DFT results

sillenite Bi₁₂GeO₂₀ by G0W0@r2SCAN -> least direct gap by G0W0 from r2SCAN 4.17 eV, excess of the least direct gap over the band gap by G0W0 from r2SCAN 0.35 eV
marcasite-type OsP2 (Pnnm) by G0W0@r2SCAN -> least direct gap by G0W0 from r2SCAN 1.54 eV, excess of the least direct gap over the band gap by G0W0 from r2SCAN 0.34 eV
monoclinic CdAg₂SiTeS₃ (Cm, No. 8) by G0W0@r2SCAN -> least direct gap by G0W0 from r2SCAN 1.89 eV, excess of the least direct gap over the band gap by G0W0 from r2SCAN 0.18 eV
pyrochlore dysprosium stannate by G0W0@r2SCAN (remark: 4f levels left out) -> least direct gap by G0W0 from r2SCAN 5.22 eV, excess of the least direct gap over the band gap by G0W0 from r2SCAN 0.00 eV
tetragonal Pd₂SeI₂ (I4₁/amd, No. 141), start: r²SCAN by G0W0@r2SCAN -> least direct gap by G0W0 from r2SCAN 1.74 eV, excess of the least direct gap over the band gap by G0W0 from r2SCAN 0.24 eV
wurtz-kesterite copper zinc silicon sulfide by G0W0@r2SCAN -> least direct gap by G0W0 from r2SCAN 2.62 eV, excess of the least direct gap over the band gap by G0W0 from r2SCAN 0.00 eV [expt.: Cu2ZnSiS4 (wurtz-stannite, Pmn21): smallest direct gap 3.48 eV (single crystal, E parallel to c, extrapolated to 0 K, piezoreflectance)]
calcite-type gallium borate, start: r²SCAN by G0W0@r2SCAN -> least direct gap by G0W0 from r2SCAN 7.26 eV, excess of the least direct gap over the band gap by G0W0 from r2SCAN 0.00 eV
orthorhombic CaSrSi (Pnma, No. 62), start: r²SCAN by G0W0@r2SCAN -> least direct gap by G0W0 from r2SCAN 1.02 eV, excess of the least direct gap over the band gap by G0W0 from r2SCAN 0.02 eV